Computed values

r2SCAN+rVV10 predicts that (001)-oriented polar orthorhombic ZrO₂ (space group Pca2_1) between short-circuited titanium-terminated TiN(111) electrodes (8 cation planes thick, rock-salt TiN strained to fit the film, abrupt single-domain model, polarization counted from cubic fluorite, with 1/2 N added for each outermost cation at its top interface, at the bottom electrode) (remark: this method missed its lab check; a band edge is near the Fermi level in r2SCAN+rVV10, so carriers may spill into the film; includes any change in the interface's bonding) has an effective screening length of 0.065 Å.